DFT results

At the PET-MAD-S 1.6 (machine-learned potential) level, Ba4Cs3I12Rb (Pm, No. 6) shows an average volume per atom of 50 Å³ per atom.

According to DFT-PBEsol, a (001)-oriented surface of CoPW (Pnma, No. 62) (13.4 Å thick layer) has a work function φ of 4.4 eV.

According to PBE+D3(BJ), a neutral Se vacancy (site 3 of 3) in Pt4S3Se3Te2 (Pm) (24-atom cell) has a DOS within ~0.4 eV of E_F of 0.284 states/eV per atom.

According to r2SCAN+D4, P4Se5S (Cm) has an average volume per atom of 22 Å³ per atom.

At the DFT-r2SCAN level, SrCu2Ga (R-3m) shows a DOS within ~0.2 eV of E_F of 0.439 states/eV per atom and a mean magnitude of the group velocity on the Fermi surface of 6.649 10⁵ m/s.

At the DFT-r2SCAN level, F8Mg3Zn (Immm, No. 71) shows a low-frequency dielectric constant of 6.

At the AM05 level, the point defect V_In× (site 1 of 3) in GaIn3O6 (R3, No. 146) (40 atoms/cell) shows a total spin moment per cell of 3 Bohr magnetons and a maximum local spin moment of 0.437 Bohr magnetons.

At the DFT-r2SCAN level, the (110) surface of B2 RuTi (Pm-3m) (8.7 Å film) shows a work function φ of 4.7 eV.